{"formula": "ZrSnPtSe6", "sg": "R3, #146", "case": "under 1 GPa pressure", "xc": "HSE06+D3(BJ)", "calculated band gap [eV]": 1.11}
{"formula": "Mn2NiSi", "sg": "I4/mmm, #139", "xc": "GGA-PBEsol", "density of states within about 0.2 eV of the Fermi level [states/eV per atom]": 0.780, "spin polarisation near the Fermi level [%]": 27.74, "largest spin moment on one atom [μB]": 2.665, "magnetocrystalline anisotropy (positive for an easy axis) [meV/atom]": -0.018, "magnetocrystalline anisotropy per volume (positive for an easy axis) [MJ/m³]": -0.263, "orbital moment of the most magnetic element [μB]": 0.007}
{"formula": "copper cyanide", "sg": "P6mm, #183", "xc": "HSE06+D3", "density [g/cm³]": 2.753, "mean distance to the nearest neighbour [Å]": 1.378, "lattice constant c [Å]": 4.808, "mean distance from the Cu site to its 2 nearest neighbours [Å]": 1.825, "experiment": "CuCN (phase not stated): density 2920 kg/m³ (298 K)"}
{"formula": "W2VTe4Se2", "sg": "P3m1, #156", "xc": "MS-PBEl", "remark": "doubtful: it includes the strain energy of another functional's geometry", "formation energy [eV per atom]": -0.27}
{"formula": "CBrN", "sg": "Pmmn, #59", "case": "under 1.5 GPa pressure", "xc": "PET-OMat-S+D3(BJ) (machine-learned potential)", "remark": "without LO-TO splitting", "highest zone-center phonon frequency [cm⁻¹]": 2228}
{"formula": "Fe5Pt3", "sg": "I-4m2, #119", "case": "under 3 GPa pressure", "xc": "GGA-PBEsol", "density of states within about 0.2 eV of the Fermi level [states/eV per atom]": 1.029, "spin polarisation near the Fermi level [%]": -25.37, "largest spin moment on one atom [μB]": 2.839}
{"formula": "SrNiRuGe2", "sg": "I-4m2, #119", "xc": "GGA-PBEsol", "density of states within about 0.2 eV of the Fermi level [states/eV per atom]": 0.384}
{"formula": "Hg3BeSTe3", "sg": "R3m, #160", "xc": "r²SCAN", "elastic constant C44 [GPa]": 13.25, "Poisson's ratio (Hill average)": 0.352, "longitudinal speed of sound in a polycrystal [km/s]": 3.065, "transverse speed of sound in a polycrystal [km/s]": 1.463, "elastic Debye temperature [K]": 158.0}
{"formula": "hcp Cd", "sg": "P63/mmc", "case": "at 4.5 GPa", "xc": "rSCAN", "remark": "doubtful", "mean Fermi velocity [10⁵ m/s]": 12.99}
{"formula": "Co4Ga", "sg": "I4/m", "xc": "r²SCAN", "remark": "doubtful", "lowest optical phonon at the zone centre (negative if imaginary) [cm⁻¹]": 183.1}
{"formula": "ScGa3Al3N7", "sg": "Cm, #8", "case": "uniaxial strain ε = -3% along [010]", "xc": "GGA-PBEsol", "calculated band gap [eV]": 2.60}
{"formula": "AgRbSn2O3", "sg": "R-3m", "xc": "r²SCAN", "volume [Å³ per atom]": 20.4}
{"formula": "LiZn2GaS4", "sg": "I-42m", "case": "-2.4% biaxial strain in the (100) plane", "xc": "r²SCAN", "volume [Å³ per atom]": 19.2}
{"formula": "GeGaF5", "sg": "C2/c, #15", "case": "in the SnGaF5 lattice", "xc": "HSE06+BSE", "binding energy of the lowest direct exciton [eV]": 1.043, "reflectance at 589 nm [%]": 7.713, "refractive index at 589 nm": 1.769}
{"formula": "MnAuLi", "sg": "I4mm", "xc": "LDA", "net magnetic moment [μB per atom]": 1.34}
{"formula": "ordered Mg0.25Cd0.5Zn0.25Se", "sg": "P-42m, #111", "xc": "GGA-PBEsol", "lowest optical phonon at the zone centre (negative if imaginary) [cm⁻¹]": 41.42}